r2SCAN run on (101̄2) twin boundary of WC-structure TaN doped with H on an interstitial site, minimum-energy interstitial configuration, one solute per 0.69 nm² (remark: not checked against measurements) finished: segregation energy, E_seg, with the solute at an interstitial site in bulk TaN as reference (negative for attraction) = -1.31 eV